Computed values

| Crystal | Symmetry | System | Method | DOS within ~0.4 eV of E_F [states/eV per atom] |
|---|---|---|---|---|
| NbMoAl10 | R-3, rhombohedral | neutral vacant Mo site (Va_Mo), supercell size: 48 atoms | r2SCAN | 0.247 |